We ran r2SCAN meta-GGA on neutral antisite gallium on the arsenic sublattice (site 2 of 2) in ordered GaAs0.8Sb0.2 [I-4m2, no. 119] (30-atom cell, μi = μi(pure element)) and found that its ΔEf is 2.10 eV. We ran HISS on a manganese-on-iron substitution in FeCo3Ga2 [P-3m1, no. 164] (16.7% Mn doping) (remark: doubtful: the run may have ended in a false, metastable or unconverged electronic or spin state) and found that its D(E) averaged from about 0.4 eV below to about 0.4 eV above EF is 0.234 states/eV per atom, its spin polarization near EF is -26.62 % and its total spin moment per cell is 43.76 μ_B. When a 2D form of Ca2SCl2 [R-3m, no. 166] (1-layer slab) is calculated with TASK, the IP is 7.54 eV. We ran HSE06 hybrid DFT on NbB4 [C2/m] and found that its computed VBM–CBM gap is 0.00 eV. When MgIrO4 (001) [P21/c, no. 14] (7.5 Å thick layer) is calculated with SG4 (remark: doubtful: it includes the strain energy of another functional's geometry), the surface energy γ is 1.33 J m-2. When α-ferric oxide [R-3c, no. 167] is calculated with HSE06 hybrid DFT, the computed VBM–CBM gap is 2.30 eV. Experimentally, it has a band gap of 2.2 eV (hematite). When a 2D form of TaO2I [Cmcm, no. 63] (thickness of 2 layers) is calculated with HSE12s, the electron band mass is 0.32 m₀. We ran optB88-vdW on a tantalum-on-yttrium substitution (12-fold site) in Y4RuIr [C2/c, no. 15] (site fraction 1/16) (remark: doubtful: it includes the strain energy of another functional's geometry) and found that its energy of substitution is 1.23 eV.